First-principles data

| Compound | Symmetry | Case | Theory | Result |
|---|---|---|---|---|
| Nb3Au2 | I4/mmm | +1% biaxial strain in the (001) plane, other dimensions held | DFT (r2SCAN) | mean distance to the nearest neighbour 2.862 Å; shortest distance from Au to its first shell of neighbours 2.860 Å; longest distance from Au to its first shell of neighbours 3.434 Å |
| trigonal Mo10Si6C | P-31m | at the lattice parameters of Nb10Si6C | DFT (r2SCAN) | mean distance to the nearest neighbour 2.448 Å; mean distance from the Mo site to its first shell of neighbours 2.582 Å |
| rhombohedral Y4Zn2Al | R-3m | at the lattice parameters of Ca4Zn2Al | DFT (r2SCAN) | mean distance to the nearest neighbour 3.155 Å; mean distance from the Y site to its first shell of neighbours 3.326 Å |
| tetragonal MnFe2PtPd2 | P4mm | at the lattice parameters of MnFe2PtNi2 | DFT (PBEsol) | mean distance to the nearest neighbour 2.536 Å; mean distance from the Pd site to its 12 nearest neighbours 2.562 Å |
| CdGeP2 chalcopyrite | - | under biaxial strain of +2.4% in the (110) plane, other dimensions fixed | hybrid DFT (HSE06) | mean distance to the nearest neighbour 2.422 Å; shortest distance from Ge to its first shell of neighbours 2.363 Å; longest distance from Ge to its first shell of neighbours 2.376 Å |
| monoclinic La2ScLuO6 | Pm | at the lattice parameters of La2YLuO6 | DFT (PBEsol) | mean distance to the nearest neighbour 2.201 Å; mean distance from the Sc site to its 7 nearest neighbours 2.324 Å |
| KScS2 | C2 | on the lattice of KAlS2 | DFT (r2SCAN) | mean distance to the nearest neighbour 2.545 Å; mean distance from the Sc site to its 4 nearest neighbours 2.399 Å |
| tetragonal Ti2Mn2Co2AlGe | P-4m2 | at the lattice parameters of Ti2Mn2Ir2AlGe | DFT (PBEsol) | mean distance to the nearest neighbour 2.569 Å; mean distance from the Co site to its 8 nearest neighbours 2.575 Å |
| monoclinic As2Te5 | C2/m | under biaxial strain of +2% in the (100) plane, other dimensions fixed | r2SCAN+D3(BJ) | mean distance to the nearest neighbour 2.733 Å; shortest distance from Te to its first shell of neighbours 2.686 Å; longest distance from Te to its first shell of neighbours 3.010 Å |
| Ga5P4As | R-3m | on the lattice of In5P4As | DFT (r2SCAN) | mean distance to the nearest neighbour 2.549 Å; mean distance from the Ga site to its 6 nearest neighbours 2.805 Å |
| trigonal Ta2MoRu8Ni | P3m1 | at the lattice parameters of Ta2MoCo8Ni | DFT (r2SCAN) | mean distance to the nearest neighbour 2.450 Å; mean distance from the Ru site to its first shell of neighbours 2.587 Å |
| monoclinic Cs2BaCd2Se4 | C2/m | at the lattice parameters of Cs2BaCd2Te4 | hybrid DFT (HSE06) | mean distance to the nearest neighbour 2.974 Å; mean distance from the Se site to its first shell of neighbours 2.748 Å |